DFT results

crystal; system; functional; remark; log10 of the bimolecular rate constant in cm³/(molecule·s) at 100 °C (high-pressure limit); log10 of the bimolecular rate constant in cm³/(molecule·s) at 200 °C (high-pressure limit); log10 of the bimolecular rate constant in cm³/(molecule·s) at 300 °C (high-pressure limit); log10 of the bimolecular rate constant in cm³/(molecule·s) at 400 °C (high-pressure limit)
bimolecular gas-phase addition step NH₃ + MoO₂I₂ → MoO(NH₂)(OH)I₂; -; transition-state theory with Eckart tunneling on CCSD(T)//ωB97X-D3(BJ); "not checked against measurements; may be far slower at low pressure; its basis overbinds saddles with such heavy atoms, so the barrier is probably too low"; -28.3; -25.3; -23.2; -21.7
insertion reaction SiCl₄ + SiH₂ → SiH₂ClSiCl₃ in the gas phase; -; transition-state theory with Eckart tunneling on PW6B95-D3(BJ)//ωB97X-D3(BJ); "the same calculation in ωB97M-V missed its lab check on rates; overstated, as the saddle lies below the reactants; may be far slower at low pressure"; -11.2; -11.6; -11.9; -12.0
the gas-phase oxidative addition Ru(CH3)Cp(CO) + NH3 → RuH(CH3)(NH2)Cp(CO); -; transition-state theory with Eckart tunneling on ωB97M-V//ωB97X-D3(BJ); "this method missed its lab check on rates; may be far slower at low pressure"; -21.0; -19.6; -18.6; -17.8
gas-phase reaction MoO2Br2 + Si(OH)(NH2)3 → MoO(OSi(NH2)3)(OH)Br2; "second reactant: a molecular model of a silanol on nitride; surface modeled: silicon nitride"; transition-state theory with Eckart tunneling on PW6B95-D3(BJ)//ωB97X-D3(BJ); "not checked against measurements; another of the model's groups binds in the highest saddle, which may lie too low; part of the path wasn't followed, so the barrier may be higher"; -18.7; -18.4; -18.2; -18.0